Computed values

Calculations on neutral interstitial In in CuPt-ordered Ga₀.₅In₀.₅As (R3m) (28-atom supercell) with DFT (r2SCAN) yield a greatest distance moved by any host atom of 1.509 Å.
With DFT (PBEsol), we obtain for neutral N in an interstitial position in copper (27-atom supercell) a greatest distance moved by any host atom of 0.111 Å.